First-principles data

compound & symmetry & method & remark & enthalpy of formation [eV atom⁻¹] \\
\hline
Ca3BrCl5 & Amm2 & MS2 & doubtful: it includes the strain energy of another functional's geometry & -2.42 \\
monoclinic Br2 Cu1 F2 K2 & C2/m & r²SCAN+rVV10 & - & -2.05 \\
trigonal Br6 In1 Mn1 V1 & P312 & optB86b-vdW & doubtful: it includes the strain energy of another functional's geometry & -1.02 \\
orthorhombic Au1 Ti2 V1 & Ama2 & vdW-DF-cx & doubtful: it includes the strain energy of another functional's geometry & -0.31 \\
rhombohedral Cd1 S5 Zn4 & R3m & PBEsol+D3 & - & -0.81 \\
tetragonal Au4 Ge1 Pd4 & I4/mmm & r²SCAN+rVV10 & - & -0.12 \\
tetragonal As2 Cu1 Ge1 & I-42d & HSE06 & - & 0.01 \\
monoclinic Br3 Cl1 Ge2 Y4 & Cm & PET-MAD-S 1.6+D3(BJ) (machine-learned potential) & - & -1.87 \\